Formula; Case; Method; Remark; Result
the aqueous equilibrium [Sb(H3SiO4)(OH)2(H2O)] ⇌ [Sb(H2SiO4)(OH)2(H2O)]⁻ + H⁺; ligand, in any protonation state: silicate; PBE0-D3(BJ)/SMD//B3LYP-D4 with 12 explicit outer waters; "the same calculation in ωB97M-V/SMD missed its lab check; the method's mean absolute error on like measurements is 2.2 log units"; acidity constant pK_a at 25 °C 5.8
acid dissociation [Y(OH)3(H2O)4] ⇌ [Y(OH)4(H2O)2]⁻ + H2O + H⁺ in aqueous solution; -; PBE0-D3(BJ)/SMD//B3LYP-D4 with no outer waters and a literature proton hydration energy; "the same calculation in ωB97M-V/SMD missed its lab check; the method's mean absolute error on like measurements is 4.1 log units"; acidity constant pK_a at 25 °C 12.6
H⁺ release from aqueous [Ga(OH)2(H2O)4]⁺ with elimination of H2O to form dissolved [Ga(OH)3(H2O)2]; -; PBE0-D3(BJ)/SMD//B3LYP-D4 with 12 explicit outer waters; "the same calculation in ωB97M-V/SMD missed its lab check; the method's mean absolute error on like measurements is 2.2 log units"; acidity constant pK_a at 25 °C 2.9
reaction [Ta(C3H2O4)(OH)3(H2O)](aq) ⇌ [TaO(C3H2O4)(OH)2(H2O)]⁻(aq) + H⁺(aq); ligand, in any protonation state: malonate; LC-ωPBE-D3(BJ)/SMD//B3LYP-D4 with no outer waters and a literature proton hydration energy; "the same calculation in ωB97M-V/SMD missed its lab check; the method's mean absolute error on like measurements is 4.1 log units"; acidity constant pK_a at 25 °C 3.9
[Ge(C2O4)(OH)3(H2O)]⁻ = [Ge(C2O4)(OH)4]²⁻ + H⁺ (aqueous); ligand, in any protonation state: oxalate; DLPNO-CCSD(T)/CBS//B3LYP-D4 plus ωB97M-V/SMD solvation with no outer waters and a literature proton hydration energy; "the same calculation in ωB97M-V/SMD missed its lab check; the method's mean absolute error on like measurements is 4.4 log units"; acidity constant pK_a at 25 °C 8.5
H⁺ release from aqueous [Zn(C3H3O4)(H2O)5]⁺ with elimination of H2O to form dissolved [Zn(C3H2O4)(H2O)4]; ligand, in any protonation state: malonate; PBE0-D3(BJ)/SMD//B3LYP-D4 with 12 explicit outer waters; "the same calculation in ωB97M-V/SMD missed its lab check; the method's mean absolute error on like measurements is 2.2 log units"; acidity constant pK_a at 25 °C 0.0
aqueous equilibrium [FeCl3(H2O)2]⁻ ⇌ [FeCl3(OH)]²⁻ + H2O + H⁺; -; LC-ωPBE-D3(BJ)/SMD//B3LYP-D4 with no outer waters and a literature proton hydration energy; "the same calculation in ωB97M-V/SMD missed its lab check; the method's mean absolute error on like measurements is 4.1 log units"; acidity constant pK_a at 25 °C 11.6
aqueous equilibrium C6H22N4⁴⁺ ⇌ C6H21N4³⁺ + H⁺; ligand, in any protonation state: triethylenetetramine; LC-ωPBE-D3(BJ)/SMD//B3LYP-D4 with no outer waters and a literature proton hydration energy; "the same calculation in ωB97M-V/SMD missed its lab check; the method's mean absolute error on like measurements is 3.8 log units"; acidity constant pK_a at 25 °C 2.1
H⁺ release from C4H6O5 forming C4H5O5⁻ in aqueous medium; ligand, in any protonation state: L-malate; DLPNO-CCSD(T)/CBS//B3LYP-D4 plus ωB97M-V/SMD solvation with no outer waters and a literature proton hydration energy; "the same calculation in ωB97M-V/SMD missed its lab check; the method's mean absolute error on like measurements is 3.2 log units"; acidity constant pK_a at 25 °C 3.3
acid dissociation [HfF(OH)(H2O)5]²⁺ ⇌ [HfF(OH)2(H2O)4]⁺ + H⁺ in water; -; ωB97M-V/SMD//B3LYP-D4 with 12 explicit outer waters; "this method missed its lab check; the method's mean absolute error on like measurements is 1.6 log units"; "acidity constant pK_a at 25 °C 3.5; ΔG° of reaction at 25 °C 20.0 kJ mol⁻¹"
acid dissociation [Ta(OH)4(H2O)2]⁺ ⇌ [TaO(OH)3(H2O)2] + H⁺ in water; -; ωB97M-V/C-PCM//B3LYP-D4 with no outer waters and a literature proton hydration energy; the same calculation in ωB97M-V/SMD missed its lab check; acidity constant pK_a at 25 °C 0.8
reaction [Mn(OH)3(H2O)3](aq) ⇌ [Mn(OH)4(H2O)2]⁻(aq) + H⁺(aq); -; ωB97M-V/C-PCM//B3LYP-D4 with no outer waters and a literature proton hydration energy; "the same calculation in ωB97M-V/SMD missed its lab check; a structure keeps a stray imaginary mode"; acidity constant pK_a at 25 °C 10.3
acid dissociation C2H6NO2⁺ ⇌ C2H5NO2 + H⁺ in water; ligand, in any protonation state: glycinate; ωB97M-V/SMD//B3LYP-D4 with 12 explicit outer waters plus a DLPNO-CCSD(T) correction found without them; "the method's mean absolute error on like measurements is 1.0 log units; a structure keeps a stray imaginary mode"; acidity constant pK_a at 25 °C 1.9
the aqueous equilibrium [Cu(SO4)(H2O)5] ⇌ [Cu(SO4)(OH)(H2O)3]⁻ + H2O + H⁺; ligand, in any protonation state: sulfate; r²SCAN-D4/SMD//B3LYP-D4 with no outer waters and a literature proton hydration energy; "the same calculation in ωB97M-V/SMD missed its lab check; the method's mean absolute error on like measurements is 4.0 log units"; acidity constant pK_a at 25 °C 6.6
acid dissociation [TiCl(OH)(H2O)4]²⁺ ⇌ [TiOCl(H2O)4]⁺ + H⁺ in water; -; PBE0-D3(BJ)/SMD//B3LYP-D4 with 12 explicit outer waters; "the same calculation in ωB97M-V/SMD missed its lab check; the method's mean absolute error on like measurements is 2.2 log units"; acidity constant pK_a at 25 °C -3.3
the aqueous equilibrium C3H12N2²⁺ ⇌ C3H11N2⁺ + H⁺; ligand, in any protonation state: 1,3-diaminopropane; LC-ωPBE-D3(BJ)/SMD//B3LYP-D4 with no outer waters and a literature proton hydration energy; "the same calculation in ωB97M-V/SMD missed its lab check; the method's mean absolute error on like measurements is 3.8 log units"; acidity constant pK_a at 25 °C 8.3